Task: estimate the RPBE//r2SCAN+rVV10 result for the reaction O-SiMe2(NMe2)* + O3 → O-SiMe2(NMeCH2-OOOH)* (oxidant's insertion; following O-H* + SiMe2(NMe2)2 → O-SiMe2(NMe2)* + HNMe2; the grafted Si is bonded to one O of the surface) on α-cristobalite SiO2(101) with 4.9 single silanols per nm² (1.63 nm² cell) (remark: not checked against measurements; a lower path may exist; one determinant describes ozone poorly; the surface has already gained unpaired spins).
Answer: ΔE‡ (from the adsorbed state) 0.03 eV

Task: estimate the HSE06-D3(BJ)//r2SCAN+rVV10 result for the reaction HfCl4 → HfCl4 (which only trades Cl with the surface, and is left with no bond to it) on Cl-passivated Si(100)-2×1 with each dimer atom bonded to one Cl (supercell area of 1.18 nm²) (remark: r2SCAN+rVV10 missed its lab check on barriers).
Answer: barrier height measured from the adsorbed state 0.81 eV and E_TS − E(separated reactants) 0.37 eV